{"compound": "Ni2Cd3", "space_group": "P-3m1", "method": "r2SCAN+rVV10", "density of states N(E) averaged over approximately E_F ± 0.2 eV [states/eV per atom]": 0.554}
{"compound": "Hg3Zn2Al", "space_group": "Cmmm", "method": "r2SCAN", "density of states N(E) averaged over approximately E_F ± 0.2 eV [states/eV per atom]": 0.291}
{"compound": "Al2HfN2", "space_group": "R-3m", "system": "using the Sc2HfN2 cell parameters", "method": "r2SCAN+D3(BJ)", "density of states N(E) averaged over approximately E_F ± 0.2 eV [states/eV per atom]": 0.252}
{"compound": "MoRu4Al3", "space_group": "P4/mmm", "method": "MS0", "density of states N(E) averaged over approximately E_F ± 0.2 eV [states/eV per atom]": 0.321}
{"compound": "ordered Ti1.5Hf0.5AlC", "space_group": "P3m1", "method": "HSE06", "density of states N(E) averaged over approximately E_F ± 0.2 eV [states/eV per atom]": 0.238, "polycrystalline shear modulus in the Voigt-Reuss-Hill approximation [GPa]": 124.0, "Hill-averaged Young's modulus [GPa]": 291.2, "C11 [GPa]": 328.1, "C12 [GPa]": 68.38, "C13 [GPa]": 64.76}
{"compound": "Pt3Ni2Au", "space_group": "P4/mmm", "system": "at 7.5 GPa", "method": "PBEsol", "density of states N(E) averaged over approximately E_F ± 0.2 eV [states/eV per atom]": 1.255, "spin polarization near the Fermi level [%]": -33.60, "maximum atom-resolved spin moment [μB]": 0.672}
{"compound": "La2Ru4ZnGe3", "space_group": "P-4m2", "method": "HSE12s+SOC", "density of states N(E) averaged over approximately E_F ± 0.2 eV [states/eV per atom]": 0.337}
{"compound": "MoPt2-type VPt2", "space_group": "Immm", "system": "biaxially strained by +2% in the (001) plane", "method": "HSE06", "density of states N(E) averaged over approximately E_F ± 0.2 eV [states/eV per atom]": 0.516, "mean magnitude of the group velocity on the Fermi surface [10⁵ m/s]": 6.236, "ΔE vs. the undeformed cell [meV/atom]": 16.58, "average in-plane stress (tensile positive) [GPa]": 9.061}
{"compound": "Sc3As2", "space_group": "R-3m", "method": "optB88-vdW", "density of states N(E) averaged over approximately E_F ± 0.2 eV [states/eV per atom]": 0.899}
{"compound": "Ti3MoSi2", "space_group": "P-3m1", "method": "vdW-DF-cx", "density of states N(E) averaged over approximately E_F ± 0.2 eV [states/eV per atom]": 0.744}
{"compound": "PtB", "space_group": "Cmcm", "system": "on the lattice of NiB", "method": "r2SCAN", "density of states N(E) averaged over approximately E_F ± 0.2 eV [states/eV per atom]": 0.163, "mean magnitude of the group velocity on the Fermi surface [10⁵ m/s]": 9.351}
{"compound": "SnSiC", "space_group": "P-3m1", "system": "+3% uniaxial strain along [1-100], other dimensions held", "method": "rVV10", "density of states N(E) averaged over approximately E_F ± 0.2 eV [states/eV per atom]": 0.107}
{"compound": "W2SnS4Se2", "space_group": "P3m1", "method": "r2SCAN+rVV10", "density of states N(E) averaged over approximately E_F ± 0.2 eV [states/eV per atom]": 0.170}
{"compound": "VTaP2", "space_group": "Pmc2_1", "method": "r2SCAN+SOC", "density of states N(E) averaged over approximately E_F ± 0.2 eV [states/eV per atom]": 0.438}
{"compound": "Ca2ZnAl", "space_group": "Cmcm", "method": "LDA", "density of states N(E) averaged over approximately E_F ± 0.2 eV [states/eV per atom]": 0.668}
{"compound": "Ba2As", "space_group": "Fm-3m", "method": "PBEsol", "density of states N(E) averaged over approximately E_F ± 0.2 eV [states/eV per atom]": 0.818, "mean magnitude of the group velocity on the Fermi surface [10⁵ m/s]": 3.437, "ħω_p (directional average) [eV]": 2.718, "ρ_0λ averaged over transport directions [10⁻¹⁶ Ω m²]": 25.74}
{"compound": "Ta2Zr2VN5", "space_group": "P-6m2", "system": "using the Ta2Nb2VN5 cell parameters", "method": "r2SCAN", "density of states N(E) averaged over approximately E_F ± 0.2 eV [states/eV per atom]": 0.361}
{"compound": "RhAgCu2", "space_group": "Pmm2", "method": "r2SCAN", "density of states N(E) averaged over approximately E_F ± 0.2 eV [states/eV per atom]": 0.756, "mean magnitude of the group velocity on the Fermi surface [10⁵ m/s]": 3.520, "ħω_p (directional average) [eV]": 5.292, "ρ_0λ averaged over transport directions [10⁻¹⁶ Ω m²]": 8.575}
{"compound": "Ag2Si", "space_group": "P4/nmm", "method": "LDA+SOC", "density of states N(E) averaged over approximately E_F ± 0.2 eV [states/eV per atom]": 0.409}
{"compound": "Zn2SbTe", "space_group": "P-6m2", "method": "LDA (VWN)", "density of states N(E) averaged over approximately E_F ± 0.2 eV [states/eV per atom]": 0.401}
{"compound": "Hf2S", "space_group": "P63/mmc", "method": "HSE06", "density of states N(E) averaged over approximately E_F ± 0.2 eV [states/eV per atom]": 0.320}
{"compound": "FePt2", "space_group": "Immm", "method": "HLE17", "density of states N(E) averaged over approximately E_F ± 0.2 eV [states/eV per atom]": 0.592, "mean magnitude of the group velocity on the Fermi surface [10⁵ m/s]": 5.004, "spin polarization near the Fermi level [%]": -53.83, "maximum atom-resolved spin moment [μB]": 3.268}
{"compound": "ordered TiRh2Si0.5Ge0.5", "space_group": "Cmmm", "system": "+1.5% biaxial strain in (001), no Poisson relaxation", "method": "r2SCAN", "density of states N(E) averaged over approximately E_F ± 0.2 eV [states/eV per atom]": 0.361, "ΔE vs. the undeformed cell [meV/atom]": 10.44, "average in-plane stress (tensile positive) [GPa]": 7.761}
{"compound": "MnPt7", "space_group": "Fm-3m", "method": "r2SCAN", "remark": "not the ground state; doubtful: two programs disagree under PBEsol", "density of states N(E) averaged over approximately E_F ± 0.2 eV [states/eV per atom]": 1.025, "spin polarization near the Fermi level [%]": -6.67, "maximum atom-resolved spin moment [μB]": 4.308}